| compound | symmetry | method | calculated band gap E_g [eV] |
|---|---|---|---|
| Ru2Sc4Sn5 | No. 10 | r2SCAN | 0.00 |